With r2SCAN+D3(BJ), we obtain for Ba2RuAlO6 (Fm-3m) (remark: not the ground state) a volume of 12.2 Å³/atom.

With DFT-r2SCAN, we obtain for ScFe2CP (Cmcm) a density of states within about 0.4 eV of the Fermi level of 0.529 states/eV per atom.

Measurements on Se (P3121) find a band gap of 1.74 eV (hexagonal, 300 K, direct). With optB88-vdW, we obtain for trigonal elemental selenium (P3_121) a calculated widest gap near the Fermi level of 0.808 eV and a calculated gap between filled and empty levels of 0.808 eV.

Calculations on cadmium on the indium site (CdIn) (site 3 of 4) in In2AlP3 (P3m1) (1 out of 16) with DFT-r2SCAN (remark: doubtful: the moment doesn't fit the electron count, so bands are partly filled on this k-mesh) yield a net spin moment of the cell of 0.556 μB and a largest spin moment on one atom of 0.081 μB.